Calculated properties

Q: What does rev-vdW-DF2//r2SCAN+rVV10 give for the ligand transfer F* + SiHCl(CH3)2 → Cl* + SiHF(CH3)2, which hands Cl to the added Zr atom (originally bonded to 6 F) on β-ZrF₄(100) bearing one additional ZrF₄ unit (1.54 nm² cell) (remark: r2SCAN+rVV10 missed its lab check on barriers; a lower path may exist)?
A: The E(TS) − E(adsorbed state) is 0.65 eV, the transition-state energy vs. reactants at infinite separation is 0.10 eV, the barrier for the reverse step, starting from the adsorbed products is 0.84 eV and the highest overall barrier between any state and a later state, with the desorption step counted is 0.68 eV.

Task: estimate the rev-vdW-DF2//r2SCAN+rVV10 result for the reaction N-H* + Si2H6 → N-SiH3* + SiH4 (first ligand exchange) on NH₂/NH-terminated β-Si₃N₄(0001) (6.0 NH₂ nm⁻², 6.0 NH nm⁻²) (1.50 nm² cell) (remark: r2SCAN+rVV10 missed its lab check on barriers).
Answer: barrier height referenced to the adsorbed state 1.24 eV, saddle-point energy relative to the separated reactants 0.99 eV, ΔE‡_rev (adsorbed products) 1.81 eV and energetic span δE, max(Ej − Ei) with state j after state i, desorption included 1.24 eV

Q: What does ωB97M-V//r2SCAN+rVV10 give for the reaction O-H* + O-Hf(NMe2)3* → (O)2Hf(NMe2)2* + HNMe2 (later ligand exchange; following O-H* + Hf(NMe2)4 → O-Hf(NMe2)3* + HNMe2; the grafted Hf is bonded to one O and two OH of the surface) on hydroxylated hexagonal La2O3(0001), with 10.0 OH per nm² (1.20 nm² cell) (remark: r2SCAN+rVV10 missed its lab check on barriers)?
A: The forward activation energy is 0.37 eV, the ΔE‡_rev (adsorbed products) is 0.83 eV and the energetic span δE, max(Ej − Ei) with state j after state i, desorption included is 0.79 eV.

Task: estimate the rev-vdW-DF2//r2SCAN+rVV10 result for the reaction Ge2H6 → GeH3* + GeH3* on H-passivated Ge(100)-2×1 with each dimer atom bonded to one H (1.28 nm² cell) (remark: r2SCAN+rVV10 missed its lab check on barriers).
Answer: surface reaction barrier starting from the adsorbed state 2.22 eV and ETS − E(separated reactants) 1.88 eV

Q: What does r2SCAN+rVV10 give for the reaction Si-N + HF → Si-F + H-N of one molecule with one Si-N bond in hydrogenated amorphous silicon carbonitride (SiCN:H) with 39% H (modelled as Si36N22C28H54) (at the bond with the lowest transition state found) (remark: barely checked against measurements; the glass is a bond-switching model; probably about 0.2 eV too low, to judge by coupled cluster on molecules; the molecule may have easier ways to react)?
A: The ΔE‡ relative to the molecule's lowest minimum beside the bond is 0.41 eV.

Q: What does HSE06-D3(BJ)//r2SCAN+rVV10 give for the reaction SiH3* + H* → SiH2* + H2(g) (elimination from an adsorbed fragment; the group's H leaves with the other site's H) at two neighbouring atoms of a step's edge (Si-SiH3 and Si-H) on otherwise H-covered 4H-SiC(000-1) with bilayer steps (2.62 nm² cell) (remark: not checked against measurements)?
A: The forward activation energy is 3.18 eV and the ΔE‡_rev (adsorbed products) is 1.75 eV.

Q: What does rev-vdW-DF2//r2SCAN+rVV10 give for the reaction O-SiH3* + H2O → O-SiH2(OH)* + H2 (co-reactant's ligand exchange; following O-H* + SiH3(NiPr2) → O-SiH3* + HNiPr2; the grafted Si is bonded to one O of the surface) on SiO₂(101) surface (α-cristobalite) bearing 4.9 OH/nm² as single silanols (1.63 nm² cell) (remark: r2SCAN+rVV10 missed its lab check on barriers)?
A: The barrier height referenced to the adsorbed state is 1.24 eV, the saddle-point energy relative to the separated reactants is 0.57 eV and the ΔE‡_rev (adsorbed products) is 1.93 eV.

Task: estimate the ωB97M-V//r2SCAN+rVV10 result for the reaction O-H* + Hf(MeCp)2Me2 → O-Hf(MeCp)2Me* + CH4 (Hf(MeCp)2Me2 = dimethylbis(methylcyclopentadienyl)hafnium) on amorphous Al₂O₃ surface bearing 7.2 OH groups per nm² (2.22 nm² cell) (remark: r2SCAN+rVV10 missed its lab check on barriers; includes a surface proton's move; one patch of a glass that a learned potential made; the slab has a lower form).
Answer: surface reaction barrier starting from the adsorbed state 0.43 eV